DFT results

1. Ti (Im-3m): PET-OMat-S (machine-learned potential) ΔE vs. HCP 100.5 meV atom⁻¹
2. Ag (Im-3m): PBE+D3(BJ) (remark: doubtful: it includes the strain energy of another functional's geometry) ΔE vs. HCP 28.01 meV atom⁻¹